First-principles data

Within r2SCAN+rVV10 with HSE06 band edges, the trigonal silicon nitride (10$\bar{1}$0)/orthorhombic AlInN$_2$(100) [wurtzite (11-20)] interface is found to have a VBO (film − the substrate) of -0.147 eV and a CBO (film − the substrate) of 3.48 eV.